Calculated properties

## Li2SrMgF6 in P1
HSE06, on the structure from HSE06, of the electrons alone results
index of refraction calculated with HSE06: 1.376
birefringence at the HSE06 level: 0.011

## NaAlS2 in R-3m
HSE06, on the structure from r²SCAN+rVV10, of the electrons alone, at long wavelengths results
index of refraction calculated with HSE06: 2.184
birefringence at the HSE06 level: 0.222

## MgZnBe4N4 in R3m
HSE06, on the structure from HSEsol, of the electrons alone, at long wavelengths results
index of refraction calculated with HSE06: 2.179
birefringence at the HSE06 level: 0.165

## TiBeN<sub>2</sub> in P3m1
HSE06, on the structure from r²SCAN, of the electrons alone, at long wavelengths results
index of refraction calculated with HSE06: 2.866
birefringence at the HSE06 level: 0.567

## BeB<sub>2</sub>C<sub>2</sub> in Cc
HSE06, on the structure from r²SCAN, of the electrons alone, at long wavelengths results
index of refraction calculated with HSE06: 2.628
birefringence at the HSE06 level: 0.384

## SrCa3S4 in Cmmm
HSE06, on the structure from HSEsol, of the electrons alone, at long wavelengths results
index of refraction calculated with HSE06: 2.108
birefringence at the HSE06 level: 0.001

## CoRb<sub>2</sub>F<sub>6</sub> in Fm-3m
HSE06, on the structure from r²SCAN+U, of the electrons alone, at long wavelengths results
index of refraction calculated with HSE06: 1.479
birefringence at the HSE06 level: 0.000

## Al(CO3)F in P-62c
HSE06, on the structure from HSE06, of the electrons alone, at long wavelengths results
index of refraction calculated with HSE06: 1.450
birefringence at the HSE06 level: 0.144

## LiAl(CN2)2 in C2/m
HSE06, on the structure from r²SCAN, of the electrons alone, at long wavelengths results
index of refraction calculated with HSE06: 1.848
birefringence at the HSE06 level: 0.582

## CuBS<sub>2</sub> in I-42d
HSE06, on the structure from r²SCANh, of the electrons alone, at long wavelengths results
index of refraction calculated with HSE06: 2.621
birefringence at the HSE06 level: 0.043

## ZnO<sub>2</sub>C<sub>2</sub>N<sub>2</sub> in C2/m
HSE06, on the structure from r²SCAN+rVV10, of the electrons alone, at long wavelengths results
index of refraction calculated with HSE06: 1.682
birefringence at the HSE06 level: 0.446

## AgCuB2S4 in I-4
HSE06, on the structure from HSEsol, of the electrons alone, at long wavelengths results
index of refraction calculated with HSE06: 2.603
birefringence at the HSE06 level: 0.084

## FeTlF<sub>6</sub> in R-3
HSE06, on the structure from r²SCAN+U, of the electrons alone, at long wavelengths results
index of refraction calculated with HSE06: 1.612
birefringence at the HSE06 level: 0.036

## chalcopyrite-type BeSiP<sub>2</sub>
HSE06, on the structure from r²SCAN, of the electrons alone results
index of refraction calculated with HSE06: 2.885
birefringence at the HSE06 level: 0.013

## half-Heusler titanium cobalt antimonide
HSE06, on the structure from r²SCAN, of the electrons alone, at long wavelengths results
index of refraction calculated with HSE06: 4.126
birefringence at the HSE06 level: 0.000

## I-copper tungsten selenide
HSE06, on the structure from HSEsol, of the electrons alone, at long wavelengths results
index of refraction calculated with HSE06: 2.499
birefringence at the HSE06 level: 0.340